{"compound": "Al(EtCp)I2 adsorbed on Al-terminated Ni2Al3(10-11)", "method": "r2SCAN+rVV10//rev-vdW-DF2", "remark": "the same calculation in rev-vdW-DF2 missed its lab check on binding energies; an adsorbate's ring lies on the surface, and has nearly left its metal; some starts fell apart, so it may be short-lived", "adsorption Gibbs free energy ΔG_ads(T, p) at T = 200 °C and p = 10 Pa, harmonic approximation [eV]": -1.48, "adsorption Gibbs free energy ΔG_ads(T, p) at T = 300 °C and p = 10 Pa, harmonic approximation [eV]": -1.18, "adsorption Gibbs free energy ΔG_ads(T, p) at T = 400 °C and p = 10 Pa, harmonic approximation [eV]": -0.89}
{"compound": "Cu(hfac)2 adsorbed on Al/Cu-terminated η2-CuAl(001) (axes b < c < a)", "system": "hfac: hexafluoroacetylacetonate", "method": "RPBE//rev-vdW-DF2", "remark": "the same calculation in rev-vdW-DF2 missed its lab check on binding energies", "adsorption Gibbs free energy ΔG_ads(T, p) at T = 200 °C and p = 10 Pa, harmonic approximation [eV]": -1.12, "adsorption Gibbs free energy ΔG_ads(T, p) at T = 300 °C and p = 10 Pa, harmonic approximation [eV]": -0.80, "adsorption Gibbs free energy ΔG_ads(T, p) at T = 400 °C and p = 10 Pa, harmonic approximation [eV]": -0.49}